Q: What does rSCAN give for neutral scandium on the aluminum site (ScAl) (12-fold site) in ScFeAl5 in P4/mmm, #123 (pure-element reservoirs, 28-atom supercell) (remark: doubtful: it includes the strain energy of another functional's geometry)?
A: The E_form is 1.25 eV.

Q: What does PBEsol give for a (001) slab of Ti6CoCu5 in C2/m, #12 (12.6 Å thick film)?
A: The average nearest-neighbor distance ⟨dNN⟩ is 2.493 Å, the slab thickness between the outermost nuclei is 10.53 Å and the closest atom–atom distance is 2.364 Å.

Q: What does r2SCAN+SOC give for a (010) slab of HgIn2PbCl4 in C2/m, #12 (4.3 Å thick film) (remark: doubtful: it includes the strain energy of another functional's geometry)?
A: The surface energy σ is 0.13 J/m^2.

Task: estimate the PET-OMat-S (machine-learned potential) result for Zr3TiFe4H4 in Fmm2, #42.
Answer: shear modulus (VRH average) 51.50 GPa, E_VRH 136.8 GPa, highest zone-center phonon frequency of the computed cell 1152 cm^-1, ΔH_mix relative to TiFeH (Pmma) and ZrFeH (Pmma) 17.31 meV atom⁻¹, Voigt-Reuss-Hill Poisson ratio ν_VRH 0.328 and isotropic aggregate VP 5.377 km/s

Q: What does r2SCAN give for tantalum on the hafnium site (TaHf) in CuBiHfS4 in Imma, #74 (1-in-4 replacement)?
A: The ΔE_sub is 2.31 eV.

Task: estimate the PBEsol result for a (010) slab of Ba2SrAl2As4 in C2/m, #12 (6.2 Å thick film).
Answer: surface energy σ 0.86 J/m^2

Q: What does r2SCAN give for a (010) slab of FeCo3Pd3 in Imm2, #44 (8.9 Å thick film)?
A: The N(E) within ~0.2 eV of EF is 0.725 states/eV per atom, the spin polarization ratio near the Fermi energy is -64.10 % and the highest spin moment of any atom is 3.270 Bohr magnetons.

Q: What does HISS give for Ru substituting for Al in Al in I4/mmm (1.56% Ru)?
A: The N(E) within ~0.4 eV of EF is 0.307 states/eV per atom.

Q: What does r2SCAN give for arsenic on the aluminum site (AsAl) (next to 9 Al and 3 Mo) in MoAl5 in R-3c, #167 (1-in-40 replacement)?
A: The N(E) within ~0.4 eV of EF is 0.275 states/eV per atom.

Task: estimate the r2SCAN+D3(BJ) result for neutral magnesium on the aluminum site (MgAl) (site 1 of 2) in MgHf12Al3 in P4/mmm, #123 (pure-element reservoirs, 32-atom supercell).
Answer: E_form 1.28 eV

Task: estimate the OFR2 result for Sr2Au6Ge3 in P31m, #157.
Answer: N(E) within ~0.4 eV of EF 0.393 states/eV per atom

Task: estimate the optB88-vdW result for zirconium on the hafnium site (ZrHf) (site 3 of 3) in Hf5Ti2C7 in P-1, #2 (1-in-10 replacement).
Answer: N(E) within ~0.4 eV of EF 0.153 states/eV per atom